DFT results

At the vdW-DF3-opt1 level, orthorhombic BaClNPb (Pmm2) shows a volume of 26.5 Å³/atom.